zinc-blende cadmium monosulfide (F$\bar{4}$3m, no. 216), Cd-site C (C$_{Cd}$)
functional: r2SCAN with HSE06 band edges
E$_{ZPL}$ (electron capture, initial charge +2): 1.07 eV
relaxation energy for electron capture in charge state +2: 0.43 eV
mean phonon energy of the q → q − 1 electron-capture transition with q = +2: 30 meV
classical barrier for nonradiative electron capture in the +2 charge state: 0.23 eV
emission linewidth at 300 K for electron capture by the +2 charge state: 0.37 eV

Al(CH$_{3}$CH(CH$_{2}$)CH$_{3}$)F$_{2}$ on the Al-terminated γ-TiAl(110) surface
functional: detailed balance with unit sticking on r2SCAN+rVV10//rev-vdW-DF2
remark: the same calculation in rev-vdW-DF2 missed its lab check on binding energies; the slab's lower magnetic state isn't used
log10 k$_{des}$(200 °C) in s⁻¹: -5.9
log10 k$_{des}$(300 °C) in s⁻¹: -1.7
log10 k$_{des}$(400 °C) in s⁻¹: 1.2

gas-phase reaction HiPr-amd → CH3CH(CH3)NHC(CH3)NH + CH3CHCH2, HiPr-amd: N,N'-diisopropylacetamidine
functional: transition-state theory on PBE0-D3(BJ) with Lindemann falloff
remark: the same calculation in ωB97M-V missed its lab check on main-group rates
log10 of the rate constant in s⁻¹ at 300 °C in 100 Pa of N$_{2}$: -10.5

Cl adsorbed on clean Ru(0001), coverage 15.9 nm⁻², removal of one surface atom as RuCl4(g), 0.76 nm² cell
functional: rev-vdW-DF2//r2SCAN+rVV10
remark: not checked against measurements; a rebuilt layer, which a real surface needn't reach; an upper bound
removal energy at the easiest site found, with any ligands taken from the surface: 1.44 eV

one Li atom on free-standing monolayer 1H-WSe2 with one Se vacancy in the upper face
functional: HSE06+rVV10 on r2SCAN+rVV10 geometries
remark: the same calculation in r2SCAN+rVV10 missed its lab check
maximum binding energy over all sites, relative to the free atom (positive = bound): 2.44 eV
most favourable site energy, adatom on the perfect sheet taken as zero: -1.25 eV

SiHF(ads) → SiH(ads) + F(ads) on Si-terminated tetragonal MoSi$_{2}$(112)
functional: r2SCAN+rVV10//rev-vdW-DF2
remark: the same calculation in rev-vdW-DF2 missed its lab check; the surface itself rearranges
energy barrier for the surface reaction from the adsorbed initial state: 0.56 eV

oxygen vacancy in amorphous indium–gallium–zinc oxide (In:Ga:Zn atomic ratio 2:1:3), mean over 5 sites with 2 In + 2 Zn around the O site
functional: HSE06 hybrid DFT
remark: a learned potential made the glass; not checked against measurements
smallest single-jump barrier for the vacancy to move, charge +2: 0.54 eV

surface-bound MoO$_{2}$(NH$_{2}$)Br on (001)-oriented, Mo/N-terminated beta-phase Mo$_{2}$N
functional: RPBE//rev-vdW-DF2
remark: the same calculation in rev-vdW-DF2 missed its lab check
formation energy relative to Mo(s), HBr(g), NH$_{3}$(g), H$_{2}$O(g) and H$_{2}$(g): -3.88 eV

the gas-phase dissociation SiFCl3 → SiCl3 + F
functional: B2GP-PLYP-D3(BJ)//ωB97X-D3(BJ)
remark: not checked against measurements
BDE(0 K): 6.53 eV

tetragonal vanadium trialuminide (I4/mmm, no. 139), (211) surface, outer planes as cut: Al/Al/V/Al at depths of 0.0/0.4/0.8/1.2 Å, axes: 3.8 × 3.8 × 8.3 Å
functional: rev-vdW-DF2
remark: not checked against measurements
γ$_{surf}$ (at mid-range chemical potentials): 2.16 J/m2
γ$_{surf}$ (Al-poor limit): 2.20 J/m2
γ$_{surf}$ (Al-rich limit): 2.12 J/m2

polar o-Hf$_{0.5}$Zr$_{0.5}$O$_{2}$ with 3.12% of the cations replaced by Ti, stress-free, one quasi-random Zr16Hf15TiO64 cell, uniform polarization reversal through the tetragonal structure
functional: r2SCAN meta-GGA
remark: the same calculation in r2SCAN+rVV10 missed its lab check; real films switch at far lower fields
intrinsic coercive field from the maximum slope of the switching path, forward: 13.3 MV/cm
intrinsic coercive field from the maximum slope of the switching path, backward: 12.7 MV/cm

cubic zirconium trialuminide (Pm$\bar{3}$m, no. 221), native Zr interstitial (Zr$_{i}$)
functional: r2SCAN + defect scattering theory
remark: not checked against measurements
residual resistivity per atomic percent in the dilute limit: 15.1 μΩ cm per at.%

gaseous Ru(allyl), name: (allyl)ruthenium
functional: binary-encounter-Bethe (BEB) theory on Hartree-Fock orbitals with an ωB97M-V threshold
remark: not checked against measurements; Hartree-Fock's electronic state may differ from DFT's
electron-impact TICS at 8 eV: 0.166 Å²
electron-impact TICS at 10 eV: 0.849 Å²
electron-impact TICS at 12 eV: 2.11 Å²
electron-impact TICS at 15 eV: 4.06 Å²
electron-impact TICS at 20 eV: 7.18 Å²
electron-impact TICS at 30 eV: 11.3 Å²

surface-fluorinated bixbyite In$_{2}$O$_{3}$(111) (F coverage: 3.4 atoms/nm²), reaction In(hfac)2* + F* + Hhfac(g) → In(hfac)3* + HF(g) at a top In atom (originally bonded to 3 O and 3 F), 1.78 nm² cell
functional: RPBE//r2SCAN+rVV10
remark: not checked against measurements; a state may be metastable
ΔE of ligand uptake: 0.96 eV

H$_{2}$S on a suspended single layer of MoS$_{2}$, coverage 0.72 per nm², intact
functional: RPA@PBEsol//r2SCAN+rVV10
remark: not checked against measurements
binding energy to the surface (negative if bound): -0.11 eV

hexagonal zirconium boride (P6/mmm, no. 191)
functional: r2SCAN meta-GGA
bulk modulus from uniform scaling of the cell at fixed fractional coordinates: 243 GPa

the Al adatom on Al-terminated L12 Al3Sc(110), ideal cut, lowest-energy termination
functional: RPBE + transition-state theory with r2SCAN vibrations
remark: the same calculation in r2SCAN missed its lab check on pure metals' adatoms
log10 of the defect diffusion coefficient in cm²/s at 300 °C perpendicular to [001]: -7.2
lg(δD) for surface mass transport, δD in cm³/s, T = 100 °C, across [001], stoichiometric crystal: -20.4
lg(δD) for surface mass transport, δD in cm³/s, T = 300 °C, across [001], stoichiometric crystal: -16.5
lg(δD) for surface mass transport, δD in cm³/s, T = 400 °C, across [001], stoichiometric crystal: -15.4

Fe on Ga's site with added H near the interface of amorphous SiO2 on amorphous InGaZnO4 (model 2), 4.1 Å into the amorphous InGaZnO4 from interface 1
functional: HISS
remark: one site in one model; an unsure charge correction; not checked against measurements
H binding energy with E$_{F}$ at the valence band edge of a-InGaZnO$_{4}$ (free-atom reference, positive = bound): 6.25 eV

perovskite SrHfO$_{3}$:Al,F (1 Al_Hf + 1 F_O per 8 f.u.), lowest arrangement found, stress-free, space group P1, pseudocubic axes a ≤ b ≤ c, single domain at 0 K and fixed strain
functional: DFT-LDA
remark: not checked against measurements
secant permittivity along c between ±1 MV/cm: 29.9
dielectric polarization induced by a c-axis bias of 1 MV/cm of the stiffer polarity: 2.55 μC/cm²
capacitive energy density on charging to 1 MV/cm along +c or −c, whichever is dielectrically stiffer: 1.28 J/cm³
P(1 MV/cm) − P(0) along c in the softer sense: 2.56 μC/cm²
ESD at 1 MV/cm (along c, softer polarity): 1.28 J/cm³

H loss from CH$_{2}$NH$_{2}$⁺ to give NH$_{2}$CH⁺ in the gas phase, parent molecule: aminomethyl radical
functional: ωB97M-V//ωB97X-D3(BJ)
remark: not checked against measurements
dissociation energy D_0: 5.06 eV

regular O atom near the amorphous Al$_{2}$O$_{3}$/bixbyite In$_{2}$O$_{3}$(001) interface, 1.9 Å into the amorphous Al2O3 from interface 1, total charge +1, reaction: O-H → H on another O, sought towards the channel's middle
functional: HISS
remark: one path at one site in one model; the reactants have a lower arrangement; not checked against measurements
E$_{a}$,fwd: 0.23 eV

gaseous WHCl4
functional: PBE0-D3(BJ)
permanent dipole moment: 0.98 D
ε$_{HOMO}$: -6.57 eV
calculated HOMO-LUMO energy gap: 2.64 eV
zero-point vibrational energy: 34.5 kJ mol⁻¹
S°_298: 396 J/(mol K)
harmonic wavenumber of the strongest infrared band: 378 1/cm

zinc-blende SiGe (F-43m), vacancy of Si next to interstitial H, an ordered alloy, charge 0, spin 1/2, about Cs symmetry, nucleus: H with 1 Ge at 1.54 Å, part of the defect, 2.82 Å from the atom with the most spin
functional: DD-PBE0 on HSE06 geometries
isotropic component of the ¹H hyperfine tensor: 0.12 MHz
T(¹H) (A∥ = A$_{iso}$ + 2T): 2.62 MHz
Voronoi spin population of the atom: 0.036 electrons

tetragonal (P42/nmc) ZrO2 with Sc on 6.25% of the cation sites and compensating vacancies on 1.56% of the O sites, clamped to the polar phase's (001) plane at -3% biaxial strain, in its own lowest orientation, one quasi-random Zr30Sc2O63 cell
functional: GGA-PBEsol
remark: the same calculation in r2SCAN+rVV10 missed its lab check
one third of the trace of the static dielectric tensor at fixed strain: 38.4
static ε$_{r}$ normal to the film (constant strain, C$_{4}$ axis along the film normal): 20.4
smallest principal static relative permittivity, strain-clamped: 20.4
ε$_{2}$^S (static, ε$_{1}$^S ≤ ε$_{2}$^S ≤ ε$_{3}$^S, principal values): 42.9
maximum principal value of the clamped static dielectric tensor (constant strain): 51.8

substitutional N at the O site in a-InGaZnO with In:Ga:Zn = 4:1:1, at an O site originally bonded to In at 2.12 Å, In at 2.15 Å, In at 2.17 Å, In at 2.20 Å, Fermi level at the conduction band minimum, against ½N2 and ½O2
functional: r2SCAN meta-GGA
remark: a learned potential made the glass; not checked against measurements, and a related check on crystals missed; one site in one model
defect formation energy E^f[X^q] for q = +1: 5.18 eV
defect formation energy E^f[X^q] for q = -1: 4.44 eV

monoclinic AlCu (C2/m, no. 12), antisite–interstitial pair (Al_Cu + Cu_i), lowest such form found, cell with β = 125°
functional: r2SCAN meta-GGA
relaxation volume V$_{rel}$ calculated with a supercell of 100 lattice sites: 14.5 Å3

3C-carborundum, C-site Se (Se$_{C}$), charge +2
functional: r2SCAN + T-matrix
remark: not checked against measurements; the defect's scattering is probably a little low; a weak resonance can come from the cell's size
resonant frequency of phonon–defect scattering: 5.3 THz

hydrogen-free silicon oxycarbide glass with 9 atomic percent carbon (simulated as Si$_{42}$C$_{10}$O$_{64}$), one Kr atom, at one cell's bottleneck, in a ring of 6 Si, 1 C and 5 O atoms, centred 1.8 Å from the nearest atom of the undisturbed glass, closest contact Kr to O 2.51 Å
functional: transition-state theory on r2SCAN+rVV10
remark: not checked against measurements; the glass is a bond-switching model; uncertain by an order of magnitude or more; a real film may be far more permeable
log10(P in mol/m/s/Pa) for the given cell, dilute-gas regime, 200 °C: -58.9
log10(P in mol/m/s/Pa) for the given cell, dilute-gas regime, 400 °C: -45.8
log10(P in mol/m/s/Pa) for the given cell, dilute-gas regime, 900 °C: -32.5

clean W(110) surface, Cl atom (in ClMoO2; bonded to Mo, and to W of the surface) of reacted MoO2Cl2 (split into ClMoO2 (on W) and Cl (on W)), coverage 0.88 per nm²
functional: r2SCAN ΔSCF on r2SCAN+rVV10 geometries
remark: not checked against measurements; other products may be lower
ΔBE(Cl 2p3/2) vs. Cl bonded to Mo in MoO$_{2}$Cl$_{2}$(g) (adsorbate-free surface work function Φ added): -2.77 eV
Cl 2p3/2 binding-energy shift excluding final-state relaxation, relative to Cl bound to Mo in gaseous MoO$_{2}$Cl$_{2}$ and aligned to the vacuum level by adding the adsorbate-free work function: -0.14 eV
Cl 2p3/2 core-level shift minus its initial-state part, both relative to Cl bonded to Mo in gas-phase MoO$_{2}$Cl$_{2}$ and with the adsorbate-free surface work function added: -2.63 eV

gaseous NHtBu, name: tert-butylaminyl radical
functional: ωB97M-V//ωB97X-D3(BJ)
remark: not checked against measurements
adiabatic ionization energy (rearranged cation): 4.91 eV
vertical first electron affinity: 0.58 eV
E(neutral) − E(anion) at the anion's equilibrium geometry: 0.81 eV

m-phase HfO$_{2}$(010) film between TiN(001) contacts with 7.5 added oxygen atoms per square nanometer, Hf atom (bonded to 8 O at 2.08 to 2.38 Å; 3.2 Å into the monoclinic HfO2(010) from the electrode's outer plane) in a stack
functional: PBEsol ΔSCF on r2SCAN geometries
remark: atoms' shifts narrowly missed their lab check; one small model of the interface; the oxide's binding energies are probably too high
Hf 4f chemical shift with respect to HfF$_{4}$ vapour (solid's binding energy from the Fermi level, vapour's from the vacuum level): -8.52 eV

the reaction Rh(hfac)(CO)* → Rh(CO)* + hfac* on Rh(211), hfac: hexafluoroacetylacetonate
functional: RPBE//rev-vdW-DF2
energy barrier for the surface reaction from the adsorbed initial state: 1.09 eV